We ran DFT-HSE06 on tetragonal Nb$_2$FePtSn$_2$ (I-42d, No. 122) (+3% biaxial strain in the (100) plane, other dimensions held) (remark: without LO-TO splitting) and found that its highest optical phonon frequency at Γ is 250 cm-1.
When BaCa2MgSi2O8 (P-3) is calculated with DFT-PBEsol, the enthalpy of formation is -3.08 eV atom⁻¹.